Calculated properties

defect chalcopyrite CoGa2S4 by r2SCAN (remark: without LO-TO splitting) → top optical phonon 360 cm⁻¹
Pd2PtIn3 in P-3m1 by BEEF-vdW (remark: without LO-TO splitting) → top optical phonon 140 cm⁻¹
CaPr2S3 in P-3m1 by PET-OMat-S (machine-learned potential) (remark: without LO-TO splitting) → top optical phonon 291 cm⁻¹
K2LuInO4 in P2/m by DD-RSH-CAM → calculated band gap 5.81 eV
ZrRhPdAu in Pmmm by PET-MAD-S 1.6 (machine-learned potential) → bulk modulus 168 GPa
ordered Ba0.75Ca0.25Si2 in R32 by HISS → mean electron mass 0.40 electron masses
In2ScAlAs4 in R3m by rev-vdW-DF2 (remark: doubtful: it includes the strain energy of another functional's geometry) → energy of formation -0.40 eV per atom
Pb3Sc4O9 in R-3 by r2SCAN → mean electron mass 0.42 electron masses
MgZn2SSe2 in I-4m2 by PBEsol+D3(BJ) → volume 21.8 Å³ per atom
KNbO3 in P4mm, +2% uniaxial strain along [001] by DD-r2SCANH → calculated smallest direct gap 4.574 eV
Y3PtAg2 in P4/mmm by BEEF-vdW → volume 23.5 Å³ per atom
W2TaVC2 in Cm by PBEsol → mean distance from the W site to its 3 nearest neighbours 2.108 Å
α-RbN3 in I4/mcm by HSE06 → calculated band gap 5.57 eV
VNbMo4 in P-3m1 by optB86b-vdW (remark: doubtful) → density of states within about 0.2 eV of the Fermi level 0.521 states/eV per atom
CaBiS2Br in C2/m, +3% biaxial strain in the (010) plane, other dimensions held by RS-DDH+SOC → calculated band gap 2.60 eV
RuCuGa2 in P4/mmm by PBEsol → lowest optical phonon at the zone centre (negative if imaginary) 69.87 cm⁻¹
W2B in I4/mcm, +1.5% equibiaxial strain in (110), other strain components zero by PBEsol → density of states within about 0.2 eV of the Fermi level 0.582 states/eV per atom, energy relative to the unstrained cell 13.27 meV/atom, mean in-plane stress, positive in tension 11.27 GPa
CaLu3 in P-6m2 by PBEsol → resistivity times mean free path, ρλ (along c) 25.07 10⁻¹⁶ Ω m²
RbScTe2 in P63/mmc, +1.6% biaxial strain in the (0001) plane, other dimensions held by r2SCAN → mean distance to the nearest neighbour 3.161 Å, shortest distance from Sc to its first shell of neighbours 2.994 Å, longest distance from Sc to its first shell of neighbours 2.994 Å
BeCdSn2Sb4 in I-42m by revTPSS (remark: doubtful: it includes the strain energy of another functional's geometry) → energy of formation 0.04 eV per atom
AuPSe4 in P-1 by r2SCAN+D3(BJ) → hole mass (harmonic mean over directions) 1.478 m_e
ordered Ga0.75Al0.25As0.5Sb0.5 in R3m, under uniaxial strain of +2% in the [1-100] direction, other dimensions fixed by Hartree-Fock → calculated smallest direct gap 5.389 eV
CaP in P-6m2 by HSE06 (remark: doubtful: it includes the strain energy of another functional's geometry) → energy of formation -1.14 eV per atom
AuBr in Cmme by rVV10 → density 8.136 g/cm³, mean distance to the nearest neighbour 2.536 Å, lattice constant a 5.910 Å, lattice constant b 6.034 Å, lattice constant c 6.338 Å, mean distance from the Br site to its 2 nearest neighbours 2.536 Å [observed: AuBr (phase not stated): density 7.9 g/cm³]